Simulation summary

When CuV2O6 (space group P-1) (-1% uniaxial strain along [001]) is calculated with GGA-PBEsol (remark: without LO-TO splitting), the highest optical phonon frequency at Γ is 941 cm⁻¹.
We ran rVV10 on Hf1 Sn1 Te6 Zr1 (space group P312) and found that its frequency of the lowest Γ-point optical mode (negative values denote imaginary frequencies) is 33.02 cm⁻¹.
When Li3TaSSe3 (space group R3m) is calculated with GGA-PBEsol (remark: without LO-TO splitting), the highest optical phonon frequency at Γ is 447 cm⁻¹.
When La2 Mg1 O6 Si1 (space group I4/m) (-2.4% (001) biaxial strain) is calculated with GGA-PBEsol, the static ε_r is 22.4.
We ran r2SCAN+SOC on Au2 Ca3 (space group P-3m1) and found that its density of states N(E) averaged over approximately E_F ± 0.2 eV is 0.626 states/eV per atom.
When C1 Ge1 Pt2 Ti2 (space group R3m) is calculated with DFT-LDA (remark: doubtful), the mean electronic dielectric constant ε_∞ is 20.01 and the zero-frequency electronic refractive index (directional average) is 4.473.
When Au3 Nb1 (space group P4/nmm) (lattice parameters set to VAu3 values) is calculated with MACE-MPA-0 (machine-learned potential) (remark: doubtful: it relaxed to a cell whose proportions differ from the given one's by over 8%), the frequency of the lowest Γ-point optical mode (negative values denote imaginary frequencies) is 47.27 cm⁻¹.
We ran rVV10 on Bi2OSeCl2 (space group Cm) and found that its calculated bandgap energy is 1.68 eV.